Calculated properties

At the r2SCAN + spin-orbit coupling level, free carriers (electrons) in ScGe₂TaO₈ [I-4m2] shows a highest power factor over relaxation time (300 K) of 12 ×10¹⁰ W/(m K² s), a highest power factor over relaxation time (600 K) of 26 ×10¹⁰ W/(m K² s) and a highest power factor over relaxation time (900 K) of 30 ×10¹⁰ W/(m K² s).
According to HSE06 + spin-orbit coupling, electrons in La2AgP2O [C2/m] has a highest power factor over relaxation time (300 K) of 6.7 ×10¹⁰ W/(m K² s), a highest power factor over relaxation time (600 K) of 15 ×10¹⁰ W/(m K² s) and a highest power factor over relaxation time (900 K) of 22 ×10¹⁰ W/(m K² s).
According to r2SCAN + spin-orbit coupling, free carriers (electrons) in Hf₂TeS₆ [C2/m] has a highest power factor over relaxation time (with a coefficient of at least 100 microvolt per K, 600 K) of 17 ×10¹⁰ W/(m K² s).
According to r2SCAN + spin-orbit coupling, free carriers (electrons) in La₃SnO₆ [Cmc2₁] (remark: The undoped crystal's own electrons and holes change the coefficient by 10 μV/K or more up to 10²⁰ per cm³ at 300 K, up to 10²⁰ at 600 K and up to 10²¹ at 900 K, and the second set's often at heavier doping and lower temperature too. Those values, of which some even have their sign reversed, hang on the gap, and on giving electrons and holes the same relaxation time. r2SCAN can close a real gap. HSE06 gives these bands no gap) has a highest power factor over relaxation time (300 K) of 0.83 ×10¹⁰ W/(m K² s) and a highest power factor over relaxation time (600 K) of 0.058 ×10¹⁰ W/(m K² s).
At the r2SCAN + spin-orbit coupling level, hole carriers in CaYCuSe₂S [Cmcm] shows a highest power factor over relaxation time (with a coefficient of at least 100 microvolt per K, 300 K) of 6.9 ×10¹⁰ W/(m K² s).
At the r2SCAN + spin-orbit coupling level, free carriers (electrons) in Ni2In-type CaF₂ shows a highest power factor over relaxation time (300 K) of 3.7 ×10¹⁰ W/(m K² s), a highest power factor over relaxation time (600 K) of 10 ×10¹⁰ W/(m K² s) and a highest power factor over relaxation time (900 K) of 19 ×10¹⁰ W/(m K² s).
According to HSE06 + spin-orbit coupling, free carriers (electrons) in RbLiBr₂ [Cmcm] has a highest power factor over relaxation time (300 K) of 2.5 ×10¹⁰ W/(m K² s), a highest power factor over relaxation time (600 K) of 7.0 ×10¹⁰ W/(m K² s) and a highest power factor over relaxation time (900 K) of 13 ×10¹⁰ W/(m K² s).
At the HSE06 + spin-orbit coupling level, holes in Cs2NaVO4 [P21/m] (remark: The holes are so heavy that they may hop rather than move in bands, which the calculation assumes) shows a highest power factor over relaxation time (300 K) of 15 ×10¹⁰ W/(m K² s), a highest power factor over relaxation time (600 K) of 17 ×10¹⁰ W/(m K² s) and a highest power factor over relaxation time (900 K) of 15 ×10¹⁰ W/(m K² s).
According to HSE06 + spin-orbit coupling, free carriers (electrons) in MgTa₂S₄ [Imm2] has a highest power factor over relaxation time (300 K) of 17 ×10¹⁰ W/(m K² s), a highest power factor over relaxation time (600 K) of 46 ×10¹⁰ W/(m K² s) and a highest power factor over relaxation time (900 K) of 71 ×10¹⁰ W/(m K² s).
At the HSE06 + spin-orbit coupling level, holes in Mg3MoN4 [C2/m] shows a highest power factor over relaxation time (300 K) of 4.5 ×10¹⁰ W/(m K² s), a highest power factor over relaxation time (600 K) of 12 ×10¹⁰ W/(m K² s) and a highest power factor over relaxation time (900 K) of 21 ×10¹⁰ W/(m K² s).
According to r2SCAN + spin-orbit coupling, free carriers (electrons) in coesite (SiO₂) has a highest power factor over relaxation time (300 K) of 2.9 ×10¹⁰ W/(m K² s), a highest power factor over relaxation time (600 K) of 8.1 ×10¹⁰ W/(m K² s) and a highest power factor over relaxation time (900 K) of 14 ×10¹⁰ W/(m K² s).
According to HSE06 hybrid DFT, free carriers (electrons) in PbFCl-type SmOCl has a highest power factor over relaxation time (with a coefficient of at least 100 microvolt per K, 300 K) of 3.0 ×10¹⁰ W/(m K² s) and a highest power factor over relaxation time (with a coefficient of at least 100 microvolt per K, 600 K) of 8.7 ×10¹⁰ W/(m K² s).
According to r2SCAN + spin-orbit coupling, holes in CaSn4Se5 [Immm] (remark: The undoped crystal's own electrons and holes change the coefficient by 10 μV/K or more up to 10¹⁸ per cm³ at 300 K, up to 10¹⁹ at 600 K and up to 10¹⁹ at 900 K, and the second set's often at heavier doping and lower temperature too. Those values hang on the gap, and on giving electrons and holes the same relaxation time. r2SCAN usually makes a gap too narrow. HSE06 gives these bands a gap of 0.23 eV) has a highest power factor over relaxation time (300 K) of 5.4 ×10¹⁰ W/(m K² s), a highest power factor over relaxation time (600 K) of 17 ×10¹⁰ W/(m K² s) and a highest power factor over relaxation time (900 K) of 33 ×10¹⁰ W/(m K² s).
According to HSE06 + spin-orbit coupling, electrons in NaScCl4 [Pbcn] (remark: The electrons are so heavy that they may hop rather than move in bands, which the calculation assumes) has a highest power factor over relaxation time (300 K) of 10 ×10¹⁰ W/(m K² s), a highest power factor over relaxation time (600 K) of 9.8 ×10¹⁰ W/(m K² s) and a highest power factor over relaxation time (900 K) of 8.6 ×10¹⁰ W/(m K² s).
At the HSE06 + spin-orbit coupling level, hole carriers in SrSi(AsO₄)₂ [C2/m] shows a highest power factor over relaxation time (300 K) of 16 ×10¹⁰ W/(m K² s), a highest power factor over relaxation time (600 K) of 29 ×10¹⁰ W/(m K² s) and a highest power factor over relaxation time (900 K) of 37 ×10¹⁰ W/(m K² s).
At the r2SCAN + spin-orbit coupling level, free carriers (electrons) in Mg₄TeSe₃ [R3m] shows a highest power factor over relaxation time (300 K) of 1.9 ×10¹⁰ W/(m K² s), a highest power factor over relaxation time (600 K) of 7.0 ×10¹⁰ W/(m K² s) and a highest power factor over relaxation time (900 K) of 18 ×10¹⁰ W/(m K² s).